1. copper metasilicate (CuSiO3) in Pmma, +0.5% isotropic strain within the (001) plane: r2SCAN+rVV10 (remark: not the ground state) magnetic moment 0.20 μB/atom
2. ZrIrCoAl in F-43m: LDA magnetic moment 0.20 μB/atom
3. Mn3Pd in Pm-3m: HSE06 magnetic moment 2.94 μB/atom
4. MnFe3Ag2Al6 in I4mm: PBEsol magnetic moment 0.25 μB/atom
5. Mo3Mn in Cmmm: AM05 magnetic moment 0.40 μB/atom
6. Ti4PdAg3 in P4/mmm, fixed Sc4PdAg3 cell: LDA magnetic moment 0.17 μB/atom
7. Mg2CoAg in P4/mmm, fixed Mg2PtAg cell: PBEsol+SOC magnetic moment 0.18 μB/atom
8. trimanganese silicide (Mn3Si) in Pm-3m: HISS magnetic moment 3.32 μB/atom
9. NiCo5 in P2/m, fixed NiCu5 cell: HISS (remark: doubtful: the cell isn't fully relaxed) magnetic moment 1.67 μB/atom
10. AlCoRuNi in Pmmm: r2SCAN magnetic moment 0.78 μB/atom
11. manganese aluminum (MnAl) in Pm-3m, +0.8% isotropic strain within the (110) plane: HSE06 magnetic moment 1.84 μB/atom
12. Sr3VO4 in P2/c: AK13 magnetic moment 0.00 μB/atom